{"compound": "NbPd₈ intermetallic", "space_group": "I4/mmm", "system": "(100) surface, 4.1 Å thick layer", "method": "HSE", "calculated band gap [eV]": 0.00}
{"compound": "TiBi₄ intermetallic", "space_group": "P4/mcc", "method": "HSE", "calculated band gap [eV]": 0.00}
{"compound": "FeCo₄Ir₇ intermetallic", "space_group": "P2/m", "method": "r²SCAN", "calculated band gap [eV]": 0.00}
{"compound": "RhGaSe₃ (rhodium gallium selenide)", "space_group": "P2₁/m", "system": "2D form, 1-layer", "method": "sX-LDA", "calculated band gap [eV]": 1.43}